Q: What does r²SCAN + T-matrix give for Ta<sub>C</sub> in 3C-silicon carbide (charge state +3, Ta relaxed off-center, resembling an interstitial–vacancy pair) (remark: not checked against measurements; the defect's scattering is probably a little low; a charged defect's resonance can depend on the cell's size)?
A: The lowest phonon resonance frequency (sharp or broad resonance) in the scattering phase shifts is 3.4 THz.